[SevenNet-l3i5 (machine-learned potential)] Cd2Sn2SeS2Te (space group P4mm): formation energy referenced to the P4mm phases of Cd2Sn2Se3Te and Cd2Sn2S3Te = 4.719 meV per atom